First-principles data

optB88-vdW//r2SCAN+rVV10 run on bare Ru(0001), tetrakis(dimethylamido)titanium adsorbed on a full inhibitor layer of acetylacetone (enol) (bound by Hacac → C5H7O2* + ½ H2; 2.5 per nm²), less one molecule per cell,, 1.57 nm² cell (remark: not checked against measurements) finished: molecular adsorption energy (negative if bound) = -1.07 eV
rev-vdW-DF2//r2SCAN+rVV10 run on amorphous SiO2 film surface with an areal OH density of 4.1/nm², (cyclopentadienyl)tris(dimethylamido)hafnium adsorbed on a full inhibitor layer of acetic acid (bound by AcOH + OH* → C2H3O2* + H2O; 3.4 per nm²), 1.45 nm² surface unit cell (remark: not checked against measurements; one patch of a glass that a learned potential made; the slab has a lower form) finished: molecular adsorption energy (negative if bound) = -0.70 eV
rev-vdW-DF2//r2SCAN+rVV10 run on amorphous Al2O3 with 7.2 OH per nm², Mo(CO)6 adsorbed on a full inhibitor layer of butyl(dimethylamino)dimethylsilane (bound by SiMe2(nBu)(NMe2) + H* → SiC6H15* + C2H7N; 2.7 per nm²), 1.11 nm² cell (remark: not checked against measurements; one patch of a glass that a learned potential made; the slab has a lower form) finished: molecular adsorption energy (negative if bound) = -0.39 eV
rev-vdW-DF2//r2SCAN+rVV10 run on bare Mo(110), triethylaluminium adsorbed on a full inhibitor layer of aniline (bound by aniline → C6H6N* + ½ H2; 2.6 per nm²), 1.54 nm² cell (remark: not checked against measurements) finished: molecular adsorption energy (negative if bound) = -0.90 eV
r2SCAN+rVV10 run on amorphous Si3N4 with 4.3 NH2 and 4.3 NH per nm², bis(ethylcyclopentadienyl)ruthenium adsorbed on a full inhibitor layer of CF3COOH (bound by CF3COOH + NH2* → C2O2F3* + NH3; 3.4 per nm²), less one molecule per cell,, 1.16 nm² cell (remark: not checked against measurements; one patch of a glass that a learned potential made; the slab has a lower form) finished: molecular adsorption energy (negative if bound) = -0.91 eV
rev-vdW-DF2//r2SCAN+rVV10 run on amorphous HfO2 film surface with an areal OH density of 6.7/nm², HfCl4 adsorbed on a full inhibitor layer of (dimethylamino)trimethylsilane (bound by SiMe3(NMe2) + H* → SiC3H9* + C2H7N; 2.5 per nm²), 1.19 nm² surface unit cell (remark: not checked against measurements; one patch of a glass that a learned potential made) finished: molecular adsorption energy (negative if bound) = -0.80 eV
r2SCAN+rVV10 run on bare TiN(100), MoO2Cl2 adsorbed on a full inhibitor layer of pyridine (bound by pyridine → C5H4N* + ½ H2; 4.5 per nm²), 1.78 nm² cell (remark: not checked against measurements; the adsorbed precursor is ionized, so this holds only at about one per cell) finished: molecular adsorption energy (negative if bound) = -1.21 eV
optB88-vdW//r2SCAN+rVV10 run on Cu(111) (clean surface), RuO4 adsorbed on a full inhibitor layer of iodoethane (bound by EtI → C2H5* + I*; 2.7 per nm²), 1.48 nm² surface unit cell (remark: not checked against measurements) finished: molecular adsorption energy (negative if bound) = -2.40 eV
r2SCAN+rVV10 run on W(110) (clean surface), HfCl4 adsorbed on a full inhibitor layer of p-toluidine (bound by toluidine → C7H8N* + ½ H2; 2.0 per nm²), 1.48 nm² surface unit cell (remark: not checked against measurements) finished: molecular adsorption energy (negative if bound) = -1.40 eV
optB88-vdW//r2SCAN+rVV10 run on native copper oxide modeled as Cu2O(100) with 5.6 bridging OH nm⁻², tricarbonyl(trimethylenemethane)ruthenium adsorbed on a full inhibitor layer of butanethiol (bound by BuSH + OH* → C4H9S* + H2O; 5.6 per nm²), less one molecule per cell,, 1.43 nm² surface unit cell (remark: not checked against measurements) finished: molecular adsorption energy (negative if bound) = -0.75 eV